Simulation summary

## the gas-phase dissociation RuI2(CO)4⁻ (in loosely held pieces) → RuI(CO)4 + I⁻
ωB97M-V//ωB97X-D3(BJ) results
remark: not checked against measurements
dissociation energy at 0 K: 0.95 eV

## gas-phase dissociation benzotriazole⁻ → C6H4N3⁻ (SMILES c1ccc2c(c1)[N]N=N2) + H
ωB97M-V//ωB97X-D3(BJ) results
remark: not checked against measurements; more diffuse functions might bind the anion more; the ion is at best metastable; a dipole-bound anion wouldn't show in this basis
dissociation energy at 0 K: 0.85 eV

## the gas-phase dissociation TeMe(NCO)⁻ → Te(NCO)⁻ + CH3
ωB97M-V//ωB97X-D3(BJ) results
remark: not checked against measurements
dissociation energy at 0 K: 1.19 eV

## gas-phase dissociation SiMe2(NH2)⁺ → SiMe(NH2) + CH3⁺
ωB97M-V//ωB97X-D3(BJ) results
remark: not checked against measurements
dissociation energy at 0 K: 6.16 eV

## gas-phase dissociation SnH3(NEt2)⁺ → SnH3 + NEt2⁺ (rearranged)
ωB97M-V//ωB97X-D3(BJ) results
remark: not checked against measurements
dissociation energy at 0 K: 0.30 eV

## gas-phase dissociation GaMe2(Me-amd)⁺ → GaMe(Me-amd)⁺ + CH3, Me-amd: N,N'-dimethylacetamidinato
ωB97M-V//ωB97X-D3(BJ) results
remark: not checked against measurements
dissociation energy at 0 K: 1.05 eV

## the gas-phase dissociation InH2Cl⁻ → InHCl + H⁻
ωB97M-V//ωB97X-D3(BJ) results
remark: not checked against measurements
dissociation energy at 0 K: 3.24 eV

## the gas-phase dissociation Ta(NtBu)(NH2)2⁺ → Ta(NH2)2 + NtBu⁺ (rearranged)
ωB97M-V//ωB97X-D3(BJ) results
remark: not checked against measurements
dissociation energy at 0 K: 5.54 eV